CaAgIn$_5$ (P4/mmm) by r2SCAN => calcium electric field gradient (V$_{zz}$) 0.11 ×10²¹ V/m², η$_Q$(Ca) 0.00, abs(C$_Q$) for Ca 0.107 MHz, highest nuclear quadrupole resonance frequency of calcium 0.023 MHz, silver electric field gradient (V$_{zz}$) 0.43 ×10²¹ V/m², η$_Q$(Ag) 0.00
Ba$_4$AuBi$_2$As$_2$ (C2/m) by r2SCAN+rVV10 => barium electric field gradient (V$_{zz}$) 8.61 ×10²¹ V/m², η$_Q$(Ba) 0.65, abs(C$_Q$) for Ba 49.1 MHz, highest nuclear quadrupole resonance frequency of barium 26.2 MHz, bismuth electric field gradient (V$_{zz}$) 84.1 ×10²¹ V/m², η$_Q$(Bi) 0.95
Fe$_4$CoRhSi$_2$ (P$\bar{4}$m2) by r2SCAN => silicon electric field gradient (V$_{zz}$) 0.60 ×10²¹ V/m², η$_Q$(Si) 0.43
RhPdSn6 (C2/m) by r2SCAN => rhodium electric field gradient (V$_{zz}$) 3.93 ×10²¹ V/m², η$_Q$(Rh) 0.09, palladium electric field gradient (V$_{zz}$) 3.20 ×10²¹ V/m², η$_Q$(Pd) 0.00, abs(C$_Q$) for Pd 51.1 MHz, highest nuclear quadrupole resonance frequency of palladium 15.3 MHz